DFT results

H2S adsorbed on α-quartz SiO2(10-10) with 7.6 vicinal silanols per nm², molecular adsorption, coverage 0.76 nm⁻² by r2SCAN+rVV10 -> shortest H···S hydrogen-bond distance (surface O-H donor) 2.24 Å, largest adsorption-induced change in S-H bond length 0.005 Å